1. WTa (100) (space group No. 65), 4.8 Å thick layer: DFT-PBEsol density of states within about 0.2 eV of the Fermi level 1.404 states/eV per atom
2. ZrC, (001) film, about 9 Å thick, with V for the outermost Zr: revPBE density of states within about 0.2 eV of the Fermi level 0.325 states/eV per atom
3. bcc iron (001) (space group No. 229), 4.2 Å thick layer: DFT-PBEsol density of states within about 0.2 eV of the Fermi level 1.146 states/eV per atom, spin polarisation near the Fermi level -71.42 %, largest spin moment on one atom 3.140 μB
4. NbC (niobium(IV) carbide) (space group No. 194), (10-10) slab, 5.4 Å thick layer: DFT-PBEsol density of states within about 0.2 eV of the Fermi level 0.449 states/eV per atom
5. Zr3RuW2Si3, (010) film, about 12 Å thick ({10-10} on the underlying hexagonal axes), with Pt for the outermost Si: PBEsol+SOC density of states within about 0.2 eV of the Fermi level 0.711 states/eV per atom
6. CdAg2 (001) (space group No. 71), 13.5 Å thick layer: DFT-PBEsol density of states within about 0.2 eV of the Fermi level 0.304 states/eV per atom
7. SrZrTe6 (space group Amm2), sheet, 2 layers: DFT (LDA) density of states within about 0.2 eV of the Fermi level 0.363 states/eV per atom
8. NiRuSi4 (11-20) (space group No. 166), 7.7 Å thick layer: DFT-PBE (remark: doubtful) density of states within about 0.2 eV of the Fermi level 0.396 states/eV per atom
9. CdAg5Mg4 (110) (space group No. 123), 9.5 Å thick layer: r2SCAN+rVV10 (remark: doubtful) density of states within about 0.2 eV of the Fermi level 0.349 states/eV per atom
10. vulcanite (copper(II) telluride) (space group No. 59), two-dimensional structure, 3 ML: r2SCAN+D3(BJ) density of states within about 0.2 eV of the Fermi level 0.333 states/eV per atom
11. AlGaCu (110) (space group No. 216), 6.1 Å thick layer: DFT (LDA) (remark: doubtful) density of states within about 0.2 eV of the Fermi level 0.387 states/eV per atom
12. WTaO4 (010) (space group No. 65), 7.1 Å thick layer: DFT-PBE density of states within about 0.2 eV of the Fermi level 0.451 states/eV per atom